LaY5P6 (C2/m, No. 12) was studied in r2SCAN, where its plasma frequency equals 1.38 eV, its rms Fermi velocity equals 5.08 ×10⁵ m/s, its resistivity times mean free path equals 135 ×10⁻¹⁶ Ω m², its lowest plasma frequency equals 1.37 eV, its highest plasma frequency equals 1.38 eV and its resistivity times mean free path along best axis equals 135 ×10⁻¹⁶ Ω m².

Li2NpZr2S6 (C2/m, No. 12) was studied in r2SCAN, where its plasma frequency equals 1.88 eV, its rms Fermi velocity equals 2.88 ×10⁵ m/s, its resistivity times mean free path equals 43.6 ×10⁻¹⁶ Ω m², its lowest plasma frequency equals 1.22 eV, its highest plasma frequency equals 2.14 eV and its resistivity times mean free path along best axis equals 33.5 ×10⁻¹⁶ Ω m².

Within r2SCAN, Mg2PtZn6 (C2/m, No. 12) is found to have a plasma frequency of 5.53 eV, a rms Fermi velocity of 8.37 ×10⁵ m/s, a resistivity times mean free path of 14.3 ×10⁻¹⁶ Ω m², a lowest plasma frequency of 4.64 eV, a highest plasma frequency of 5.98 eV and a resistivity times mean free path along best axis of 12.2 ×10⁻¹⁶ Ω m².

Within r2SCAN, CaPd5Au2 (I4/mmm, No. 139) is found to have a plasma frequency of 4.39 eV, a rms Fermi velocity of 4.73 ×10⁵ m/s, a resistivity times mean free path of 14.4 ×10⁻¹⁶ Ω m², a lowest plasma frequency of 4.37 eV, a highest plasma frequency of 4.42 eV and a resistivity times mean free path along best axis of 13.7 ×10⁻¹⁶ Ω m².

Li8Hg2In (R-3m, No. 166) was studied in r2SCAN, where its plasma frequency equals 5.70 eV, its rms Fermi velocity equals 7.73 ×10⁵ m/s, its resistivity times mean free path equals 12.3 ×10⁻¹⁶ Ω m², its lowest plasma frequency equals 5.17 eV, its highest plasma frequency equals 5.95 eV and its resistivity times mean free path along best axis equals 11.4 ×10⁻¹⁶ Ω m².

Within r2SCAN, SrCu2Ga3 (Cmcm, No. 63) is found to have a plasma frequency of 3.09 eV, a rms Fermi velocity of 5.87 ×10⁵ m/s, a resistivity times mean free path of 32.9 ×10⁻¹⁶ Ω m², a lowest plasma frequency of 1.87 eV, a highest plasma frequency of 3.75 eV and a resistivity times mean free path along best axis of 23.3 ×10⁻¹⁶ Ω m².

MgPt3Si (Cm, No. 8) was studied in r2SCAN, where its plasma frequency equals 3.43 eV, its rms Fermi velocity equals 5.26 ×10⁵ m/s, its resistivity times mean free path equals 23.4 ×10⁻¹⁶ Ω m², its lowest plasma frequency equals 3.02 eV, its highest plasma frequency equals 3.80 eV and its resistivity times mean free path along best axis equals 19.5 ×10⁻¹⁶ Ω m².

La2NiN3 (Immm, No. 71) was studied in r2SCAN, where its plasma frequency equals 2.07 eV, its rms Fermi velocity equals 3.25 ×10⁵ m/s, its resistivity times mean free path equals 38.7 ×10⁻¹⁶ Ω m², its lowest plasma frequency equals 0.98 eV, its highest plasma frequency equals 3.18 eV and its resistivity times mean free path along best axis equals 17.6 ×10⁻¹⁶ Ω m².

Within r2SCAN, Fe3Co2Ir4 (C2/m) is found to have a plasma frequency of 2.96 eV, a rms Fermi velocity of 2.48 ×10⁵ m/s, a resistivity times mean free path of 15.9 ×10⁻¹⁶ Ω m², a lowest plasma frequency of 2.28 eV, a highest plasma frequency of 3.51 eV and a resistivity times mean free path along best axis of 11.4 ×10⁻¹⁶ Ω m².

CrPo2 (Pnnm, No. 58) was studied in r²SCAN+rVV10, where its plasma frequency equals 2.49 eV, its rms Fermi velocity equals 3.50 ×10⁵ m/s, its resistivity times mean free path equals 30.3 ×10⁻¹⁶ Ω m², its lowest plasma frequency equals 2.36 eV, its highest plasma frequency equals 2.55 eV and its resistivity times mean free path along best axis equals 27.6 ×10⁻¹⁶ Ω m².

Within r2SCAN, MgMn6As4 (P-6m2, No. 187) is found to have a plasma frequency of 2.32 eV, a rms Fermi velocity of 2.59 ×10⁵ m/s, a resistivity times mean free path of 25.7 ×10⁻¹⁶ Ω m², a lowest plasma frequency of 1.60 eV, a highest plasma frequency of 3.32 eV and a resistivity times mean free path along best axis of 12.9 ×10⁻¹⁶ Ω m².

Hf2NiPdCu2Al2 (P-4m2) was studied in r2SCAN, where its plasma frequency equals 3.87 eV, its rms Fermi velocity equals 4.84 ×10⁵ m/s, its resistivity times mean free path equals 16.5 ×10⁻¹⁶ Ω m², its lowest plasma frequency equals 3.80 eV, its highest plasma frequency equals 3.91 eV and its resistivity times mean free path along best axis equals 16.2 ×10⁻¹⁶ Ω m².

Within r2SCAN, Ca2Au3Ga4Bi (P-4m2) is found to have a plasma frequency of 4.53 eV, a rms Fermi velocity of 7.46 ×10⁵ m/s, a resistivity times mean free path of 18.6 ×10⁻¹⁶ Ω m², a lowest plasma frequency of 3.31 eV, a highest plasma frequency of 5.03 eV and a resistivity times mean free path along best axis of 15.1 ×10⁻¹⁶ Ω m².

Sr3La2YTe6 (C2/m, No. 12) was studied in r²SCAN+rVV10, where its plasma frequency equals 3.16 eV, its rms Fermi velocity equals 5.27 ×10⁵ m/s, its resistivity times mean free path equals 27.4 ×10⁻¹⁶ Ω m², its lowest plasma frequency equals 2.69 eV, its highest plasma frequency equals 3.41 eV and its resistivity times mean free path along best axis equals 24.4 ×10⁻¹⁶ Ω m².

Mn2AlSi (I4/mmm, No. 139) was studied in r2SCAN, where its plasma frequency equals 3.94 eV, its rms Fermi velocity equals 3.39 ×10⁵ m/s, its resistivity times mean free path equals 12.5 ×10⁻¹⁶ Ω m², its lowest plasma frequency equals 3.59 eV, its highest plasma frequency equals 4.57 eV and its resistivity times mean free path along best axis equals 8.93 ×10⁻¹⁶ Ω m².

Within r2SCAN, La2Pd3AuAs4 (P-4m2, No. 115) is found to have a plasma frequency of 3.43 eV, a rms Fermi velocity of 5.04 ×10⁵ m/s, a resistivity times mean free path of 22.9 ×10⁻¹⁶ Ω m², a lowest plasma frequency of 2.53 eV, a highest plasma frequency of 3.80 eV and a resistivity times mean free path along best axis of 18.9 ×10⁻¹⁶ Ω m².

Within r2SCAN, Ni12IrGe3 (P4/mmm, No. 123) is found to have a plasma frequency of 2.70 eV, a rms Fermi velocity of 1.95 ×10⁵ m/s, a resistivity times mean free path of 16.1 ×10⁻¹⁶ Ω m², a lowest plasma frequency of 2.07 eV, a highest plasma frequency of 2.96 eV and a resistivity times mean free path along best axis of 13.7 ×10⁻¹⁶ Ω m².

Within r2SCAN, Sc2Ni3Pt3 (Pmmm, No. 47) is found to have a plasma frequency of 3.48 eV, a rms Fermi velocity of 3.50 ×10⁵ m/s, a resistivity times mean free path of 17.6 ×10⁻¹⁶ Ω m², a lowest plasma frequency of 2.91 eV, a highest plasma frequency of 3.80 eV and a resistivity times mean free path along best axis of 15.5 ×10⁻¹⁶ Ω m².

Within r2SCAN, MgIrGe (Pnma, No. 62) is found to have a plasma frequency of 4.20 eV, a rms Fermi velocity of 5.55 ×10⁵ m/s, a resistivity times mean free path of 16.4 ×10⁻¹⁶ Ω m², a lowest plasma frequency of 3.23 eV, a highest plasma frequency of 5.43 eV and a resistivity times mean free path along best axis of 10.3 ×10⁻¹⁶ Ω m².

Cr2MnFe (Pmmm, No. 47) was studied in r2SCAN, where its plasma frequency equals 3.02 eV, its rms Fermi velocity equals 2.63 ×10⁵ m/s, its resistivity times mean free path equals 15.8 ×10⁻¹⁶ Ω m², its lowest plasma frequency equals 1.99 eV, its highest plasma frequency equals 3.47 eV and its resistivity times mean free path along best axis equals 11.9 ×10⁻¹⁶ Ω m².

Pt6BBi2 (C2/m, No. 12) was studied in r2SCAN, where its plasma frequency equals 3.32 eV, its rms Fermi velocity equals 4.20 ×10⁵ m/s, its resistivity times mean free path equals 21.1 ×10⁻¹⁶ Ω m², its lowest plasma frequency equals 3.17 eV, its highest plasma frequency equals 3.51 eV and its resistivity times mean free path along best axis equals 18.8 ×10⁻¹⁶ Ω m².

Ba2Mg6In3 (P-62m, No. 189) was studied in r2SCAN, where its plasma frequency equals 3.18 eV, its rms Fermi velocity equals 4.35 ×10⁵ m/s, its resistivity times mean free path equals 22.6 ×10⁻¹⁶ Ω m², its lowest plasma frequency equals 2.34 eV, its highest plasma frequency equals 4.41 eV and its resistivity times mean free path along best axis equals 12.1 ×10⁻¹⁶ Ω m².

Within r2SCAN, Y2Fe2CP2 (C2/m) is found to have a plasma frequency of 2.17 eV, a rms Fermi velocity of 2.39 ×10⁵ m/s, a resistivity times mean free path of 27.8 ×10⁻¹⁶ Ω m², a lowest plasma frequency of 1.81 eV, a highest plasma frequency of 2.66 eV and a resistivity times mean free path along best axis of 20.8 ×10⁻¹⁶ Ω m².

LaZnAsN (P63mc) was studied in r2SCAN, where its plasma frequency equals 2.89 eV, its rms Fermi velocity equals 2.74 ×10⁵ m/s, its resistivity times mean free path equals 19.4 ×10⁻¹⁶ Ω m², its lowest plasma frequency equals 2.41 eV, its highest plasma frequency equals 3.10 eV and its resistivity times mean free path along best axis equals 18.1 ×10⁻¹⁶ Ω m².

Within r2SCAN, NbPd8Zn2 (C2/m, No. 12) is found to have a plasma frequency of 3.24 eV, a rms Fermi velocity of 3.21 ×10⁵ m/s, a resistivity times mean free path of 17.5 ×10⁻¹⁶ Ω m², a lowest plasma frequency of 2.73 eV, a highest plasma frequency of 3.63 eV and a resistivity times mean free path along best axis of 14.8 ×10⁻¹⁶ Ω m².

Ti3Te (P21/m, No. 11) was studied in r2SCAN, where its plasma frequency equals 2.08 eV, its rms Fermi velocity equals 2.24 ×10⁵ m/s, its resistivity times mean free path equals 26.5 ×10⁻¹⁶ Ω m², its lowest plasma frequency equals 1.56 eV, its highest plasma frequency equals 2.40 eV and its resistivity times mean free path along best axis equals 20.2 ×10⁻¹⁶ Ω m².

RhZnIn (Cmcm, No. 63) was studied in r2SCAN, where its plasma frequency equals 5.52 eV, its rms Fermi velocity equals 6.56 ×10⁵ m/s, its resistivity times mean free path equals 11.2 ×10⁻¹⁶ Ω m², its lowest plasma frequency equals 3.74 eV, its highest plasma frequency equals 6.51 eV and its resistivity times mean free path along best axis equals 8.80 ×10⁻¹⁶ Ω m².

SrNi3Zn6 (R3m, No. 160) was studied in r2SCAN, where its plasma frequency equals 3.48 eV, its rms Fermi velocity equals 4.67 ×10⁵ m/s, its resistivity times mean free path equals 20.1 ×10⁻¹⁶ Ω m², its lowest plasma frequency equals 3.23 eV, its highest plasma frequency equals 3.94 eV and its resistivity times mean free path along best axis equals 16.8 ×10⁻¹⁶ Ω m².

CuZr2S4 (Fd-3m) was studied in r2SCAN, where its plasma frequency equals 3.24 eV, its rms Fermi velocity equals 4.57 ×10⁵ m/s and its resistivity times mean free path equals 21.9 ×10⁻¹⁶ Ω m².

Within r2SCAN, FePd6Au (P4/mmm, No. 123) is found to have a plasma frequency of 5.44 eV, a rms Fermi velocity of 4.68 ×10⁵ m/s, a resistivity times mean free path of 10.1 ×10⁻¹⁶ Ω m², a lowest plasma frequency of 5.29 eV, a highest plasma frequency of 5.51 eV and a resistivity times mean free path along best axis of 9.73 ×10⁻¹⁶ Ω m².

Within r2SCAN, NpOs2Si2 (I4/mmm, No. 139) is found to have a plasma frequency of 3.75 eV, a rms Fermi velocity of 4.37 ×10⁵ m/s, a resistivity times mean free path of 16.3 ×10⁻¹⁶ Ω m², a lowest plasma frequency of 3.36 eV, a highest plasma frequency of 4.42 eV and a resistivity times mean free path along best axis of 12.4 ×10⁻¹⁶ Ω m².

Mn3Zr3S8 (R-3m, No. 166) was studied in r2SCAN, where its plasma frequency equals 2.28 eV, its rms Fermi velocity equals 3.78 ×10⁵ m/s, its resistivity times mean free path equals 36.7 ×10⁻¹⁶ Ω m², its lowest plasma frequency equals 1.45 eV, its highest plasma frequency equals 2.59 eV and its resistivity times mean free path along best axis equals 28.7 ×10⁻¹⁶ Ω m².